Computed values

- monoclinic potassium cyanamide [C2/m]: r²SCAN calculated band-gap energy 3.88 eV
- CsRbLi4Br6 [C2/m]: DD-RSH-CAM calculated band-gap energy 7.21 eV
- monoclinic CdHg4Se3Te2 [Cm]: optB88-vdW calculated band-gap energy 0.00 eV
- NaLi3S2 [P-4m2]: HSE calculated band-gap energy 4.48 eV
- cubic CaPdF6 [Fm-3m], ε_biax = +3% in the (111) plane: LC-ωPBE calculated band-gap energy 10.15 eV
- rhombohedral Ta2Ti3Ni [R-3m]: HSE03+SOC calculated band-gap energy 0.00 eV
- monoclinic PNO2H6 [C2/m]: HISS calculated band-gap energy 0.00 eV
- In2Al2AsSb3 [Pmm2], on the lattice of In2Ga2AsSb3: GW (G₀W₀@PBEsol) calculated band-gap energy 0.84 eV
- cubic rubidium hexafluorotantalate [Fm-3m], +2% [001] uniaxial strain: optB88-vdW calculated band-gap energy 6.62 eV
- trigonal GaAl3N2As2 [P3m1], cell parameters taken from GaAl3N2P2: TM calculated band-gap energy 0.00 eV
- trigonal BaSr2TiSn2O9 [P3m1]: RS-DDH calculated band-gap energy 5.21 eV
- rhombohedral Cs3Li3P2 [R-3m]: SCAN0 calculated band-gap energy 2.84 eV
- tetragonal Cs2PbH4 [I4/mmm]: sX-LDA calculated band-gap energy 0.00 eV
- tetragonal SnAgIn [P4/nmm]: HSE calculated band-gap energy 0.00 eV
- CaSnWO6 [P312]: GGA-PBEsol calculated band-gap energy 2.60 eV
- hexagonal TiPtGe [P6_3/mmc]: HSE calculated band-gap energy 0.00 eV